Compound	Space group	Case	Method	Remark	Result	experiment
CH2CN adsorbed on Co/Si-terminated CoSi(100)	-	-	optB88-vdW//rev-vdW-DF2	the same calculation in rev-vdW-DF2 missed its lab check	ΔE<sub>f</sub> (vs. CH<sub>4</sub>(g), NH<sub>3</sub>(g), H<sub>2</sub>(g)) 2.69 eV	-
polar Pca2₁ phase of Hf<sub>0.5</sub>Zr<sub>0.5</sub>O<sub>2</sub> with 12.5 cat.% Sn	-	zero stress, single Hf<sub>14</sub>Zr<sub>14</sub>Sn<sub>4</sub>O<sub>64</sub> SQS, lowest-energy unconstrained switching path found, 32 f.u. reversed	r2SCAN+rVV10	the saddle is unconfirmed	volume per cation at the transition state 35.53 Å3; theoretical band gap (at the transition state) 4.73 eV	-
a-InGaZnO (In:Ga:Zn = 3:1:2)	-	O atom (neighbours Zn at 1.87 Å (which has 3 O), Ga at 1.87 Å (5 O), In at 2.08 Å (5 O); 2.66 Å from the defect) at an O vacancy holding one H (charge +1; as H on metal; the missing O was bonded to 3 In and 1 Zn; nearest metals Zn at 2.0 Å, In at 2.2 Å, In at 2.5 Å, In at 2.5 Å and In at 3.6 Å)	r2SCAN ΔSCF	not checked against measurements; a learned potential made the glass; without the cell's charged background, about 0.2 eV higher per unit of positive charge	O 1s binding energy relative to the average for oxygen in the defect-free film 0.07 eV	-
Si:HfO<sub>2</sub> in the antipolar Pbca phase, 6.25 cation% Si	-	Hf<sub>30</sub>Si<sub>2</sub>O<sub>64</sub> SQS supercell, one configuration, matched to the polar phase's (001) plane at +3% biaxial strain, own lowest-energy orientation	HSE06 on r2SCAN+rVV10 geometries	not checked against measurements	theoretical band gap (counting any defect levels) 5.59 eV	-
Si(001)-(2×1):H surface, apart from the reacting sites	-	reaction SiH4(g) → SiH3* + H* (dissociative adsorption; SiH3 goes to the Ge atom and H to the Si atom) at the two atoms of one dimer (bare Si and bare Ge), 2.36 nm² supercell	r2SCAN+rVV10	-	ZPE correction to the activation barrier, relative to the adsorbed state -0.02 eV; zero-point vibrational contribution to the energy of the activated complex, relative to the separated reactants 0.02 eV; ZPE shift of the initial-state adsorption energy (before reaction) 0.04 eV; zero-point vibrational contribution to the energy of reaction, with the separated reactants as the zero of energy and the product as the final state 0.06 eV	-
amorphous HfO<sub>2</sub> with 6.7×10¹⁴ OH/cm²	-	reaction O-H* + Hf(NMe2)4 → O-Hf(NMe2)3* + HNMe2 (Hf(NMe2)4 = tetrakis(dimethylamido)hafnium) at a full inhibitor layer of hexamethyldisilazane (bound by SiMe3(NHSiMe3) + H* → SiC3H9* + SiC3H11N; 2.5 per nm²), less one molecule per cell,, surface cell area 1.19 nm²	rev-vdW-DF2//r2SCAN+rVV10	not checked against measurements; one patch of a glass that a learned potential made; the separated products may be too high	reaction energy from the separated reactants to the separated products -1.14 eV	-
ditantalum nitride (Ta<sub>2</sub>N)	P-3m1	-	PBEsol	-	lattice constant a 3.078 Å; c-axis lattice parameter 4.824 Å	a = 3.048, c = 4.918 Å (Mo2C type, pseudohexagonal)
CaNiIn4	Cmcm	r2SCAN structure, axes a < c < b	r2SCAN + spin-orbit coupling + Boltzmann transport with a constant mean free path	the same calculation in r2SCAN missed its lab check	low-field Hall coefficient R<sub>0</sub> for H ∥ a at T = 295 K 0.938 ×10⁻¹⁰ m³/C; ordinary Hall coefficient for B ∥ b and ω<sub>cτ</sub> ≪ 1 at 295 K (R<sub>H</sub> < 0 for electrons) 1.18 ×10⁻¹⁰ m³/C; ordinary weak-field Hall coefficient at 295 K with the field along the c axis (negative for electron-like carriers) 3.52 ×10⁻¹⁰ m³/C; directional mean of the ordinary Hall coefficient for ω<sub>cτ</sub> ≪ 1 at 295 K (R<sub>H</sub> < 0 for electrons) 1.88 ×10⁻¹⁰ m³/C	-